Task: estimate the PBEsol with a finer k-mesh on r²SCAN+rVV10 geometries result for (001)-oriented polar orthorhombic Hf0.5Zr0.5O2 (space group Pca2_1) between short-circuited (110)-oriented tungsten electrodes (8 cation planes thick, ordered alloy, bcc W strained to fit the film, abrupt single-domain model, polarization counted from cubic fluorite) (remark: the same calculation in HSE06 missed its lab check).
Answer: electron injection barrier at the electrode from which the polarization points away 1.39 eV, electron injection barrier at the electrode to which the polarization points 1.63 eV, hole SBH at the interface on the tail side of the polarization vector 2.66 eV and Φ_p (P pointing toward the interface) 2.42 eV

Q: What does r²SCAN molecular dynamics give for the recoil ejection of O from the surface of amorphous SiO2 with 4.1 Si-CH3 per nm² (kick along the outward normal to the O atom, which has 2 O-Si bonds to the surface and lies 1.86 Å below the highest atom, 1.45 nm² cell at 0 K) (remark: not checked against measurements; a learned potential made the glass; from the kinematics of one elastic head-on hit from behind, so not a sputtering threshold)?
A: The minimum He ion energy needed to transfer the threshold recoil energy is 16.0 eV, the minimum Ne ion energy needed to transfer the threshold recoil energy is 10.4 eV, the minimum Ar ion energy needed to transfer the threshold recoil energy is 12.5 eV, the minimum Kr ion energy needed to transfer the threshold recoil energy is 19.0 eV, the minimum Xe ion energy needed to transfer the threshold recoil energy is 26.4 eV and the threshold electron energy for knock-on ejection is 69.8 keV.

Q: What does PBEsol ΔSCF on r²SCAN+rVV10 geometries give for a Ti atom (bonded to 4 Cl, and to Rh of the surface) of intact adsorbed TiCl4 on bare Rh(111) slab (coverage 1.01 per nm²) (remark: its lab check passed, but had no case like this; its calibration, in a metal, may not carry over; less sure for a transition metal in a compound)?
A: The Ti 2p3/2 binding energy (referenced to the Fermi level, calibrated to one measured line) is 454.79 eV.

Q: What does r²SCAN ΔSCF on r²SCAN+rVV10 geometries give for an O atom (in CO; bonded to C) of reacted W(CO)6 (split into C5O5W (on Co) and CO (on Co)) on bare Co(0001) slab (coverage 1.19 per nm²) (remark: its lab check passed, but had no case like this; other products may be lower)?
A: The O 1s binding energy (referenced to the Fermi level, calibrated to one measured line) is 531.92 eV.